{"formula": "ordered In0.5Al0.5Sb", "sg": "#156", "case": "in the unit cell of GaAlSb2", "xc": "hybrid DFT (HSE06)", "calculated band gap Eg [eV]": 1.29}
{"formula": "Pb2GeSe3", "sg": "#164", "xc": "DFT (PBE)", "calculated band gap Eg [eV]": 0.25}
{"formula": "ordered RuGe0.25Si0.75", "sg": "#146", "case": "uniaxial strain ∥ [0001]: +1.2%", "xc": "HSE06@PBE", "remark": "doubtful: the step to a band edge, which was taken from another method's bands, may not hold here", "calculated band gap Eg [eV]": 0.29}
{"formula": "YAl3O6", "sg": "#146", "xc": "LAK", "calculated band gap Eg [eV]": 6.09}
{"formula": "B2NAs", "sg": "#6", "case": "sheared by +3% between the [001] and [010] axes", "xc": "optB88-vdW", "calculated band gap Eg [eV]": 0.00}
{"formula": "GST124 (GeSb2Te4)", "case": "sheet", "xc": "HSE06@PBE", "calculated band gap Eg [eV]": 0.74}
{"formula": "Ti3Mo5", "sg": "#12", "xc": "DFT-LDA", "calculated band gap Eg [eV]": 0.00}
{"formula": "Pt3Ni", "sg": "#221", "case": "in the unit cell of Fe3Ni", "xc": "DFT (PBE)", "calculated band gap Eg [eV]": 0.00}
{"formula": "Ga4TeSe2S", "sg": "#156", "xc": "HSE06@PBE", "calculated band gap Eg [eV]": 0.94}
{"formula": "ordered W0.5Mo0.5S2", "case": "sheet, uniaxial Δa/a0 = -2%, with a the shortest lattice vector", "xc": "revPBE", "calculated band gap Eg [eV]": 1.89}
{"formula": "Mo7RuN8", "sg": "#164", "xc": "revPBE", "calculated band gap Eg [eV]": 0.00}
{"formula": "HfSn3O8", "sg": "Pmmm", "xc": "DFT (PBE)", "calculated band gap Eg [eV]": 1.34}